crystal, system, method, remark, result
gas-phase reaction SiMe2F2 → SiMe2F + F, -, r2SCAN-D4//PBE0-D3(BJ), -, bond dissociation enthalpy at 298 K 665.3 kJ/mol
gas-phase reaction TeH(OH) → TeH + OH, -, ωB97M-V//PBE0-D3(BJ), not checked against measurements; spin-orbit coupling is treated only roughly, bond dissociation enthalpy at 298 K 245.5 kJ/mol; Gibbs energy of reaction at 298 K and 1 bar 208 kJ/mol; Gibbs energy of reaction at 500 K and 1 bar 183 kJ/mol; Gibbs energy of reaction at 700 K and 1 bar 158 kJ/mol
gas-phase reaction NbCl5(PMe3) → NbCl5 + PMe3, -, r2SCAN-D4//PBE0-D3(BJ), not checked against measurements, bond dissociation enthalpy at 298 K 122.0 kJ/mol
gas-phase reaction ZnEt2(PMe3) → ZnEt2 + PMe3, -, PBE0-D3(BJ), not checked against measurements, bond dissociation enthalpy at 298 K 38.3 kJ/mol; reaction entropy at 298 K and 1 bar 154 J/(mol K)
the gas-phase reaction SbH2F → SbH2 + F, -, CCSD(T)//PBE0-D3(BJ), -, bond dissociation enthalpy at 298 K 416.7 kJ/mol
the gas-phase reaction HfCl(NH2)3 → HfCl(NH2)2 + NH2, -, CCSD(T)//PBE0-D3(BJ), not checked against measurements, bond dissociation enthalpy at 298 K 444.4 kJ/mol
gas-phase reaction Rh(EtCp)(chd) → Rh(chd) + EtCp, "chd: 1,3-cyclohexadiene", ωB97M-V//PBE0-D3(BJ), "not checked against measurements; unsure, as CCSD(T) disagrees; a structure keeps a stray imaginary mode", bond dissociation enthalpy at 298 K 432.2 kJ/mol; Gibbs energy of reaction at 298 K and 1 bar 365 kJ/mol; Gibbs energy of reaction at 500 K and 1 bar 319 kJ/mol; Gibbs energy of reaction at 700 K and 1 bar 273 kJ/mol
gas-phase reaction Ti(NMe2)4(OMe2) → Ti(NMe2)4 + Me2O, -, r2SCAN-D4//PBE0-D3(BJ), not checked against measurements; a ligand is only loosely held, bond dissociation enthalpy at 298 K 12.6 kJ/mol